DFT results

When the second transition state in the aqueous cleavage of the Si-N bond of Si(NHSiH3)3-NH2 (a cluster model of silicon nitride) by HF with H3O⁺ (3 further explicit waters, etchant at 1 mol/L, its parts already together, associative path; at this point: H transfer) is calculated with ωB97M-V/SMD//B3LYP-D4, the Si-N Wiberg bond order (bond to the leaving group) is 0.45, the intrinsic atomic orbital charge on the central Si is 1.75 e and the intrinsic atomic orbital charge on the leaving N is -0.77 e. When the second intermediate in the aqueous cleavage of the Si-N bond of Si(NHSiH3)(OSiH3)(OH)-NHSiH3 (a cluster model of silicon oxynitride) by water (helped by H3PO4) (3 further explicit waters, etchant at 1 mol/L, associative path; at this point: adduct) is calculated with ωB97M-V/SMD//B3LYP-D4, the Si-N Wiberg bond order (bond to the leaving group) is 0.37, the intrinsic atomic orbital charge on the central Si is 1.80 e and the intrinsic atomic orbital charge on the leaving N is -0.93 e. We ran ωB97M-V/SMD//B3LYP-D4 on the second intermediate in Si–N bond cleavage of Si(CH3)(NH2)2-NHSiH3 (SiCN cluster model) by H3PO4 in water (3 further explicit waters, etchant at 1 mol/L, associative path; at this point: adduct) and found that its Si-N Wiberg bond order (bond to the leaving group) is 0.81, its intrinsic atomic orbital charge on the central Si is 1.67 e, its intrinsic atomic orbital charge on the leaving N is -1.17 e and its Si-O Wiberg bond order (new bond) is 0.65. When the first intermediate in the aqueous cleavage of the Si-N bond of Si(NH2)2(OH)-NH2 (a cluster model of silicon nitride) by OH⁻ (3 further explicit waters, etchant at 1 mol/L, associative path; at this point: adduct) is calculated with ωB97M-V/SMD//B3LYP-D4, the Si-N Wiberg bond order (bond to the leaving group) is 0.68, the intrinsic atomic orbital charge on the central Si is 1.74 e and the intrinsic atomic orbital charge on the leaving N is -1.00 e. When the seventh transition state in the aqueous cleavage of the Si-N bond of Si(NH2)2(OH)-NHSiH3 (a cluster model of silicon nitride) by water (helped by H2PO4⁻) (3 further explicit waters, etchant at 1 mol/L, associative path; at this point: H transfer) is calculated with ωB97M-V/SMD//B3LYP-D4, the Si-N Wiberg bond order (bond to the leaving group) is 0.54, the intrinsic atomic orbital charge on the central Si is 1.76 e and the intrinsic atomic orbital charge on the leaving N is -1.08 e. We ran ωB97M-V/SMD//B3LYP-D4 on the third intermediate in the aqueous cleavage of the Si-N bond of SiF3-NH2 (a cluster model of silicon nitride) by acid hydrolysis with H3O⁺ (3 further explicit waters, etchant at 1 mol/L, associative path; at this point: adduct) and found that its Si-N Wiberg bond order (bond to the leaving group) is 0.47, its intrinsic atomic orbital charge on the central Si is 2.04 e, its intrinsic atomic orbital charge on the leaving N is -0.78 e and its Si-O Wiberg bond order (new bond) is 0.69. When the first-formed intermediate en route to Si-N bond rupture when HF attacks Si(NH2)3-NHSiF3 (a cluster representing silicon nitride) in water (3 further explicit waters, etchant at 1 mol/L, associative path; at this point: adduct) is calculated with ωB97M-V/SMD//B3LYP-D4, the Si-N Wiberg bond order (bond to the leaving group) is 0.68, the intrinsic atomic orbital charge on the central Si is 1.78 e, the intrinsic atomic orbital charge on the leaving N is -1.21 e and the Si-F Wiberg bond order (new bond) is 0.46. We ran ωB97M-V/SMD//B3LYP-D4 on the first transition state in the aqueous cleavage of the Si-N bond of Si(OH)3-NH2 (a cluster model of silicon nitride) by acid hydrolysis with H3O⁺ (4 further explicit waters, etchant at 1 mol/L, associative path; at this point: Si-O forms) and found that its Si-N Wiberg bond order (bond to the leaving group) is 0.51, its intrinsic atomic orbital charge on the central Si is 1.90 e, its intrinsic atomic orbital charge on the leaving N is -0.78 e and its Si-O Wiberg bond order (forming bond) is 0.18.